First-principles data

compound, symmetry, case, method, remark, result
rutile tin dioxide, -, "Co-on-Sn substitution, charge +1, spin 1, about C2v symmetry, nucleus: O with 1 Co at 1.91 Å and 2 Sn at 2.09 to 2.11 Å, 1.91 Å from the atom with the most spin, mean of 4 alike", r2SCAN on HSE06 geometries, the ground state is unsure, quadrupole coupling eQVzz/h of ¹⁷O 6.09 MHz; net spin on the atom (in its Voronoi cell) 0.081 electrons
MgZnSe2, "P-4m2, No. 115", "Au-on-Zn substitution, chemically ordered alloy", r2SCAN+rVV10 with HSE06 band edges, such peaks were too low in GaN; this method missed its lab check on levels, emission peak if radiative (electron capture at charge 0) 1.53 eV
amorphous HfO2 on an amorphous SiO2 substrate, -, O atom (bonded to 4 Hf at 2.06 to 2.44 Å; 4.1 Å from the defect's centre; 2.8 Å into the amorphous HfO2 from the interface) at interstitial O (charge -2; 0.3 Å into the amorphous SiO2 from the interface) in a stack, r2SCAN ΔSCF on HSE06 geometries, atoms' shifts narrowly missed their lab check; one small model of the interface; includes a wider rearrangement of the stack; atoms move off their sites, core-level O 1s binding-energy shift (relative to the same atom without the defect) 0.06 eV
"MFM capacitor at V = 0 (film: Pca21 Hf0.5Zr0.5O2 (001), both electrodes: Mo (110))", -, "8 cation planes thick, ordered alloy, bcc Mo strained to fit the film, abrupt single-domain model, polarization counted from cubic fluorite, with Ti in place of all the outermost cations at its top interface, at the top electrode", TASK on r2SCAN+rVV10 geometries, the same calculation in r2SCAN+rVV10 missed its lab check; includes any change in the interface's bonding, change in the electron barrier on polarization switching (pointing away from the electrode minus toward it) -1.09 eV
gaseous MoCl5(NiPr2), -, name: pentachloro(diisopropylamido)molybdenum, ωB97M-V//ωB97X-D3(BJ), not checked against measurements; spin-contaminated, vertical electron affinity 3.79 eV; adiabatic electron affinity 4.34 eV; anion vertical detachment energy 4.65 eV
wurtzite aluminum nitride, -, "complex formed by a Sc-on-Al substitution and a C-on-N substitution, charge 0, spin 1/2, about C3v symmetry, nucleus: Sc with 3 N at 2.04 to 2.05 Å and 1 C at 2.12 Å, part of the defect, 2.12 Å from the atom with the most spin", PBEsol on HSE06 geometries, transition-metal guests' couplings missed their lab check, isotropic ⁴⁵Sc hyperfine coupling a 248 MHz; axial ⁴⁵Sc hyperfine coupling b (A∥ = a + 2b) 31.3 MHz
Si4O5N2 on Si(001), -, O atom (bonded to 2 Si at 1.63 to 1.64 Å with an angle of 130°; 0.2 Å from the defect's centre; 3.2 Å into the amorphous Si4O5N2 from the interface) at an N vacancy (charge 0; spin moment 1 μB; 3.0 Å into the amorphous Si4O5N2 from the interface) in a stack, PBEsol ΔSCF on HSE06 geometries, atoms' shifts narrowly missed their lab check; one small model of the interface; the mean of any spin-split line; atoms move off their sites, core-level O 1s binding-energy shift (relative to the mean line inside the amorphous Si4O5N2 without the defect) -0.61 eV
F⁻-mediated splitting of Hf(OH)F2-OHf(OH)3 (HfO2 model cluster) at its Hf–O bond under aqueous conditions, -, "with 3 extra explicit water molecules and 1 M etchant, route where the new group first attaches to the metal", LC-ωPBE-D3(BJ)/SMD//B3LYP-D4, "this method missed its lab check; the change with temperature is unreliable; the metal has fewer neighbors than in many solids, so may react far more easily than its film; the metal may hold too few waters; ωB97M-V's barriers on metals are below measured ones; forms with a further bridge, which can be much lower, were left out", "log10 of the Eyring rate per bond in s⁻¹ (80 °C, 1 mol/L of etchant) 1.7"
amorphous In-Ga-Zn-O (In:Ga:Zn = 1:4:1), -, "O atom (bonded to 2 In and 1 Ga; 3.84 Å from the defect) at an O vacancy with one H 3.1 Å away (charge -1; as H on metal; the missing O was bonded to 3 Ga; the metals nearest to the vacant site are Ga at 1.6 Å, Ga at 2.3 Å, Ga at 2.6 Å, Ga at 3.0 Å and Zn at 3.2 Å)", r2SCAN meta-GGA, "not checked against measurements; a learned potential made the glass; it may ionize in a larger cell; metals trap two of the electrons, and in HSE06 such forms are almost never as stable as charge +1; includes a lasting rearrangement of the glass; without the cell's charged background, about 0.2 eV higher per unit of positive charge; with the core hole its sign may differ", initial-state O 1s binding-energy shift (relative to its element's mean in the defect-free film) -0.23 eV; initial-state O 1s binding-energy shift (relative to the same atom without the defect) -0.10 eV
"ZnO(0001) (wurtzite, hydroxylated, 5.6 bridging OH/nm²)", -, "surface O atom (bonded to Zn, and to Ta of the adsorbate; accepting an H bond from O; 0.6 Å above the adsorbate-free surface's top heavy atom) beside reacted TaCl5 (split into Cl4Ta (on O and Zn) and Cl (on Zn)), adsorption density 0.92 nm⁻²", HSE06 ΔSCF on r2SCAN+rVV10 geometries, "its lab check passed, but had no case like this; the slab has an unscreened polarization field; the slab's own field lowers the top's lines by roughly 0.2 eV against the substrate's; other products may be lower", "core-level O 1s binding energy (from the vacuum level of the adsorbate-free surface, calibrated to one measured line) 533.62 eV; core-level O 1s binding-energy shift (relative to the substrate's own line) 0.50 eV"
amorphous In-Ga-Zn oxide (In:Ga:Zn = 2:1:1), -, "O atom (bonded to 3 In and 1 Zn; to 3 In and 1 Ga without the defect; 2.68 Å from the defect) at an O vacancy holding two H (charge 0; as two H on metals; the missing O was bonded to 1 In, 2 Ga and 1 Zn; nearest metals Ga at 1.7 Å, Zn at 1.8 Å, In at 2.2 Å, Ga at 3.1 Å and In at 3.7 Å)", HSE06 on r2SCAN geometries, such values missed their lab check; a learned potential made the glass, quadrupole coupling C_Q of ¹⁷O 2.48 MHz
one Ge interstitial in carbon-doped oxide (SiCOH) with a methyl-to-Si ratio of 1/3, -, "q = 0, ensemble mean over amorphous models, lowest-energy site in each", DD-PBE0 on r2SCAN geometries, not checked against measurements; the glass is a bond-switching model, solution energy (against a free Ge atom) -1.55 eV
bare Mo(110), -, "band of the twist of CH2 bonded to C and S (mixed with the rock of CH3 bonded to C; one mode per cell) at the reacting site after the step EtSH → SEt* + H* (EtSH dissociates at a bond to H), 1.1 nm² cell", r2SCAN+rVV10, not checked against measurements; the product may have lower forms, "infrared intensity (per cell, field normal to the surface) 0.3 km/mol"
MoF* → Mo* + F* step on Si-terminated Mo3Si(110) carrying a preadsorbed silicon density of 14.8 per nm², -, simulation cell of 1.35 nm² in the surface plane, optB88-vdW//rev-vdW-DF2, "the same calculation in rev-vdW-DF2 missed its lab check on clean surfaces' barriers; the layer has a lower arrangement that the search missed; the barrier may be too high, as the path starts above the reactants' lowest state; the saddle has no imaginary mode on a rigid slab; the surface itself rearranges; a lower path, on which other bonds change too, may exist", "energy of the transition state less that on the clean surface, both relative to the gas -0.54 eV"
hexagonal gallium nitride, -, "complex formed by a S-on-N substitution and a Ca-on-Ga substitution, N↑ − N↓ equivalent to 1 μB at q = +1 and 0 μB at q = 0", HSE06 hybrid DFT, -, transition level above valence band (+1/0) 0.28 eV; transition level below conduction band (+1/0) 2.93 eV
gas-phase CH4 activation by CuI through oxidative addition to yield CuH(CH3)I, -, -, ωB97X-D3(BJ), "a species has a lower, rearranged form; a species is a high-lying triplet, not what would really form", "C-H distance (broken bond, in the product) 3.36 Å; C-H Mayer bond order (broken bond, in the product) 0.00; Cu-C distance (new bond in the product) 2.06 Å; Cu-C Mayer bond order (new bond in the product) 0.61; Cu-H distance (new bond in the product) 1.54 Å; Cu-H Mayer bond order (new bond in the product) 0.74"